Computed values

Q: What does B3LYP-D4/C-PCM with 12 explicit outer waters give for [WO2Cl2(OH)2]2- (solvent: water) (singlet state, octahedral geometry)?
A: The average W–Cl bond length is 2.772 Å, the W–oxo bond length (avg.) is 1.751 Å, the average W–O(hydroxide) bond length is 1.919 Å, the count of donated hydrogen bonds to outer-sphere water is 2 and the number of solute–outer water hydrogen bonds with the solute as acceptor is 9.